HSE12 predicts that BaSrAg<sub>2</sub>S<sub>2</sub>Se (Cm) (at 2 GPa) has a calculated bandgap energy of 2.20 eV.
DFT-HSE06 gives Si3Ge2Sn (I-4m2) (+2.4% uniaxial strain along [001], other dimensions held) a calculated E<sub>g</sub>^dir of 0.863 eV.